| formula | system | theory | remark | result |
|---|---|---|---|---|
| unfunctionalized AlN(10-10) | ordered monolayer of the carboxylic acid C12H24O2 (R-COOH → RCOO* + H*, R = undecyl, H* on a surface anion), 1-molecule cell, 3.24 molecules/nm² | BEEF-vdW on rev-vdW-DF2 geometries | not checked against measurements | energy of reaction per attached molecule starting from the unfunctionalised substrate and the gas (negative if downhill) -5.06 eV |
| saddle-point configuration for an inward O hop at the (Al,Ru)-terminated RuAl(110) surface | O coverage 1.3 atoms/nm², between the most stable surface site and the most stable subsurface site up to 2.15 Å deep | rev-vdW-DF2 | - | largest shift in a host atom's position 0.45 Å; host strain energy E_strain 1.28 eV |